DFT results

Ag segregated at the Σ5 (210)[001] symmetric tilt grain boundary in bcc W, Γ = 1/0.90 atoms/nm²
functional: PBEsol
remark: the same calculation in r2SCAN missed its lab check
lowest segregation energy, referenced to a substitutional site in bulk W (negative values favour segregation): -1.32 eV

Ti at the coincidence-site interface joining W(001) to TiN(001), on the highest-compression W site, 1 solute per 0.80 nm², 8:9 surface-cell ratio, 45° in-plane rotation, TiN under -0.2% and -0.2% strain
functional: r²SCAN
remark: not checked against measurements; an idealized interface, with no sites tried inside the TiN
E_seg vs. substitutional solute in bulk W (E_seg < 0: segregation favored): -0.34 eV